Simulation summary

GLLB-SC run on C8H12 [C2/c], at 6 GPa finished: average electron effective mass = 1.03 m₀
GLLB-SC run on AgAuZnSiS4 [I-4, tetragonal], under biaxial strain of +2% in the (001) plane, other dimensions fixed finished: average electron effective mass = 0.19 m₀
r²SCAN run on Na2ZnBr4 [Cmmm, orthorhombic] finished: average electron effective mass = 0.40 m₀
HSE06+D3 run on C6H18BGaO [P21/c], at 0.5 GPa finished: average electron effective mass = 0.88 m₀